* 2H-WTe2 [P63/mmc]: rVV10 (remark: doubtful) hole mass (harmonic mean over directions) 0.491 m_e
* PbAl2SrO6 [I-42m], on the lattice of SrAl2TiO6: DFT-PBEsol (remark: doubtful: the gap is so narrow that the bands may be inverted) hole mass (harmonic mean over directions) 1.333 m_e
* Al3As2Sb [Cm], +3% biaxial strain in the (001) plane: GLLB-SC hole mass (harmonic mean over directions) 0.254 m_e
* vacancy-ordered double perovskite SnCs2Cl6, +2.4% biaxial strain in the (001) plane: DFT (r2SCAN) (remark: doubtful) hole mass (harmonic mean over directions) 1.980 m_e